With DFT (r2SCAN), we obtain for Ge-doped t-ZrO$_{2}$ (P42/nmc) at 6.25% of cation sites, with dopants filling successive neighbouring cation planes perpendicular to the polar-phase c axis (stress-free, Zr30Ge2O64 cell) (remark: the same calculation in r2SCAN+rVV10 missed its lab check) a direction-averaged clamped-strain static permittivity of 43.2, an ε$_{min}$^S (static, smallest principal value) of 19.2, an intermediate principal static dielectric constant at constant strain of 52.1 and a maximum principal value of the clamped static dielectric tensor (constant strain) of 58.2.
Calculations on a surface O atom (bonded to 3 Hf, and to Hf of the adsorbate; 1.5 Å below the adsorbate-free surface's top heavy atom) beside the adsorbed product of the step O-H* + O-Hf(C5H5)(NMe2)2* → (O)2Hf(C5H5)(NMe2)* + HNMe2 (earlier: HfCp(NMe2)3 binds at O-H and loses NMe2 as HNMe2) on hydroxylated monoclinic HfO2(-111), with 2.3 terminal OH and 2.3 bridging OH per nm² (coverage 0.76 per nm²) with r2SCAN ΔSCF on r2SCAN+rVV10 geometries (remark: its lab check passed, but had no case like this; the product may have lower forms) yield a BE(O 1s) relative to E$_{vac}$ of the surface prior to adsorption (single-line experimental calibration) of 534.69 eV, an O 1s core-level shift with respect to the substrate line of -0.52 eV, an initial-state component of the O 1s binding energy shift with respect to the substrate line of -0.45 eV and a ΔBE_final(O 1s) vs. substrate peak of -0.07 eV.
Calculations on CNH adsorbed on the CN-precovered (6.4 nm⁻²), Al/Ni-terminated NiAl(110) surface (0.94 nm² cell) with optB88-vdW//rev-vdW-DF2 (remark: the same calculation in rev-vdW-DF2 missed its lab check on clean surfaces; the layer rearranges into a higher form than its reference, and a lower one may exist) yield a formation energy E$_{f}$ with respect to gaseous CH$_{4}$, NH$_{3}$ and H$_{2}$ of 2.64 eV and a coverage-induced change in adsorption energy from the clean surface (positive if weaker) of 0.64 eV.
Calculations on gaseous Co(O2CH)2 (name: bis(formato)cobalt) with ωB97X-D3(BJ) yield a Co–O distance (center to ligand) of 2.035 Å, a smallest O–Co–O bond angle of 65 ° and a max. bond angle O-Co-O of 136 °.